First-principles data

Calculations on Zn/Ti co-doped rocksalt AlN with 16.7% Zn and 16.7% Ti on the cation sites (fully relaxed Al32Zn8Ti8N48 supercell, one special quasi-random structure) with GGA-PBEsol (remark: the same calculation in r2SCAN+rVV10 missed its lab check) yield an energy referenced to the wurtzite polymorph of 173.6 meV per formula unit.

With LDA, we obtain for AlN with 33.3% cation-site Lu doping in the layered-hexagonal (h-BN-type) phase, layers held planar (fully relaxed Al32Lu16N48 supercell, one special quasi-random structure) (remark: not checked against measurements) an energy referenced to the wurtzite polymorph of 126.9 meV per formula unit.